Computed values

When the beryllium cadmium zinc telluride BeCd2ZnTe4 [R3m] is calculated with DFT (PBEsol), the reciprocal of the direction-averaged inverse hole effective mass is 0.220 m₀, the modulus of rigidity (Hill average) is 18.77 GPa, the E_Hill is 49.57 GPa, the elastic constant C11 is 70.61 GPa and the elastic constant C12 is 30.92 GPa.

When ordered ZnS0.25Te0.75 [P3m1] is calculated with DFT (PBEsol), the reciprocal of the direction-averaged inverse hole effective mass is 0.220 m₀, the modulus of rigidity (Hill average) is 24.46 GPa, the E_Hill is 63.79 GPa, the elastic constant C11 is 87.58 GPa and the elastic constant C12 is 39.75 GPa.

When Pb7S5Se2 [R3m] is calculated with DFT (r2SCAN), the reciprocal of the direction-averaged inverse hole effective mass is 0.862 m₀.

We ran DFT (PBEsol) on Mg2HgZnTe3Se [Pm] and found that its reciprocal of the direction-averaged inverse hole effective mass is 0.550 m₀, its modulus of rigidity (Hill average) is 14.79 GPa, its E_Hill is 39.77 GPa, its maximum zone-centre phonon frequency ω_max of the modelled cell is 266.2 cm-1, its mixing energy relative to Mg2HgZnTe4 and Mg2HgZnSe4 in the Pmm2 structure is 7.726 meV atom⁻¹ and its Poisson's ratio νH in the Hill approximation is 0.345.

When the sodium nickel chloride NaNiCl3 [R-3] is calculated with DFT (PBEsol) (remark: doubtful), the reciprocal of the direction-averaged inverse hole effective mass is 3.344 m₀.

When AuPbCl3 [Pm] is calculated with mBJ (remark: doubtful), the reciprocal of the direction-averaged inverse hole effective mass is 3.637 m₀.

When SnB2O3F2 [P31m] is calculated with DFT (r2SCAN), the reciprocal of the direction-averaged inverse hole effective mass is 1.540 m₀.

When KNa5H4F2 [Cmmm] is calculated with vdW-DF-cx, the reciprocal of the direction-averaged inverse hole effective mass is 1.484 m₀ and the mixing energy relative to K3H2F and Na3H2F in the I4/mmm structure is 23.57 meV atom⁻¹.

When NaCaMgInBr6 [R3] is calculated with DFT (PBEsol), the reciprocal of the direction-averaged inverse hole effective mass is 2.908 m₀, the modulus of rigidity (Hill average) is 8.98 GPa, the E_Hill is 24.05 GPa, the elastic constant C11 is 38.81 GPa and the elastic constant C12 is 22.41 GPa.

When the lithium iron iodide LiFeI4 [I-4] is calculated with hybrid DFT (HSE06) (remark: doubtful), the reciprocal of the direction-averaged inverse hole effective mass is 1.578 m₀.

We ran r2SCAN+D3(BJ)-ATM on the scandium niobium oxide ScNbO4 [C2/m] and found that its reciprocal of the direction-averaged inverse hole effective mass is 5.691 m₀.

We ran r2SCAN-L on ordered In0.8Al0.2P [Imm2] and found that its reciprocal of the direction-averaged inverse hole effective mass is 0.234 m₀.

We ran DFT (LDA) on AgCuZnGeS4 [I-4] and found that its reciprocal of the direction-averaged inverse hole effective mass is 0.210 m₀.

We ran TPSS on Ba3BeN2O [P4/mmm] (remark: doubtful) and found that its reciprocal of the direction-averaged inverse hole effective mass is 0.881 m₀.

When Cs2NaAlBr6 [Fm-3m] is calculated with hybrid DFT (HSE06) (remark: doubtful), the reciprocal of the direction-averaged inverse hole effective mass is 1.334 m₀.

We ran DFT (r2SCAN) on Cs2TeO4 [I4/mmm] and found that its reciprocal of the direction-averaged inverse hole effective mass is 1.737 m₀.